Calculated properties

rubidium potassium fluoride (Rb4KF5) (Immm), neutral F self-interstitial (F_i), simulation box of 30 atoms
functional: r²SCAN
net spin magnetic moment per cell: 1 Bohr magnetons
maximum site-projected spin moment: 0.507 Bohr magnetons

intermetallic Ca6Ir6Al2Ga (Immm)
functional: r²SCAN
formation energy: -0.68 eV atom⁻¹

Sr2Pd4SnSb3 (P-4m2)
functional: r²SCAN
density of states within about 0.4 eV of the Fermi energy: 0.457 states/eV per atom

V2Ga, (110) film, about 11 Å thick, with Sn for the outermost Ga
functional: DFT-LDA
density of states within about 0.2 eV of the Fermi energy: 1.172 states/eV per atom
spin polarization near EF: -11.24 %
maximum site-projected spin moment: 0.328 Bohr magnetons